DFT (r2SCAN) run on Ba2SeH2 in I4/mmm, tetragonal, -0.5% biaxial strain parallel to (100) finished: calculated band gap E_g = 2.48 eV
DFT-PBEsol run on Y2ScGaN4 in R3m, rhombohedral (remark: without LO-TO splitting) finished: maximum zone-center phonon frequency (no LO-TO splitting) = 606 cm-1